First-principles data

When a complex of a F atom occupying an O lattice site and F at an interstitial site in IGZO (InGaZnO4) (P2/m) (Ga and Zn ordered in rows, charge +1, spin 1/2, on the O site with 2 Ga and 2 Zn at a mean 1.99 Å, about C1 symmetry, nucleus: F with 1 Ga at 1.83 Å, part of the defect, 4.05 Å from the atom with the most spin) is calculated with DD-PBE0 on HSE06 geometries, the ¹⁹F isotropic hfc constant is -1.90 MHz, the ¹⁹F axial hyperfine parameter (A∥ − a_iso)/2 is 1.19 MHz and the integrated spin magnetization in the atom's Voronoi volume is 0.001 electrons.